Computed values

1. melt-quenched amorphous InGaZnO4 (quench rate 270 K/ps), O atom (bonded to 1 In, 1 Ga and 1 Zn; to 1 In, 1 Ga and 2 Zn without the defect; 3.78 Å from the defect) at interstitial H (charge -1; as a hydroxyl; nearest metals Ga at 2.5 Å, Ga at 2.6 Å, Zn at 2.6 Å, Ga at 2.8 Å and Zn at 2.9 Å): LAK on r2SCAN geometries (remark: such values missed their lab check; a learned potential made the glass; it may ionize in a larger cell; metals trap two of the electrons, and in HSE06 such forms are almost never as stable as charge +1) ¹⁷O C_Q 3.36 MHz